DFT results

* monoclinic O$_2$Zr [P2$_1$/c], (Al$_\text{Zr}$ + La$_\text{Zr}$) complex, charge -1, spin 1/2, about C1 symmetry, nucleus: Zr with 7 O at 2.03 to 2.36 Å, 2.15 Å from the atom with the most spin: PBEsol on HSE06 geometries (remark: this charge is never the stable one) quadrupolar coupling constant of ⁹¹Zr -39.2 MHz, spin-up minus spin-down electron count in the atom's Voronoi cell -0.013 electrons